First-principles data

[r2SCAN+SOC] Ga3AlN2As2 (Pm): D(E) averaged from about 0.4 eV below to about 0.4 eV above E_F = 0.100 states/eV per atom
[DFT (PBEsol)] trigonal Hf2NbIr9 (P-3m1): D(E) averaged from about 0.4 eV below to about 0.4 eV above E_F = 0.581 states/eV per atom, modulus of rigidity (Hill average) = 188.1 GPa, VRH Young's modulus = 471.8 GPa, ω_max(Γ) of the simulation cell = 210.6 cm⁻¹, E_mix (ref. NbIr3 and HfIr3, both Pm-3m) = -12.48 meV atom⁻¹, Voigt-Reuss-Hill Poisson ratio ν_VRH = 0.254
[r2SCAN meta-GGA] rhombohedral Mg2IrAl3 (R-3m): D(E) averaged from about 0.4 eV below to about 0.4 eV above E_F = 0.330 states/eV per atom
[r2SCAN+rVV10+SOC] Co2HfSi2 (I4/mmm), Ca substituting for Hf, 1 in 5: D(E) averaged from about 0.4 eV below to about 0.4 eV above E_F = 0.460 states/eV per atom
[r2SCAN+SOC] Zr6AuSn (Pm-3), neutral Sn-on-Zr antisite, 32-atom cell: D(E) averaged from about 0.4 eV below to about 0.4 eV above E_F = 0.864 states/eV per atom
[r2SCAN meta-GGA] trigonal Rh3Ge2 (P-3m1), substitutional Si on the Ge site (Si(Ge)), 1 in 12 (remark: doubtful): D(E) averaged from about 0.4 eV below to about 0.4 eV above E_F = 0.299 states/eV per atom
[HSE06 hybrid DFT] hexagonal MgZr3C2 (P63/mmc), neutral interstitial Ar atom (Ar(i)), 36-atom cell: D(E) averaged from about 0.4 eV below to about 0.4 eV above E_F = 0.382 states/eV per atom
[r2SCAN+SOC] trigonal ScNi2P2 (P-3m1): D(E) averaged from about 0.4 eV below to about 0.4 eV above E_F = 0.691 states/eV per atom
[r2SCAN+SOC] trigonal Nb4MoCN4 (P3m1), substitutional Hf on the Nb site (Hf(Nb)) (site 2 of 4), 1 in 16: D(E) averaged from about 0.4 eV below to about 0.4 eV above E_F = 0.213 states/eV per atom
[BEEF-vdW] Ti2CN (P3m1), Mo substituting for Ti (site 1 of 6), 1 in 24: D(E) averaged from about 0.4 eV below to about 0.4 eV above E_F = 0.354 states/eV per atom
[HSE06 hybrid DFT] hexagonal Ni3InSn2 (P6/mmm): D(E) averaged from about 0.4 eV below to about 0.4 eV above E_F = 0.284 states/eV per atom
[HSE06+D3(BJ)] monoclinic Mo2V2S5Te3 (Cm): D(E) averaged from about 0.4 eV below to about 0.4 eV above E_F = 0.314 states/eV per atom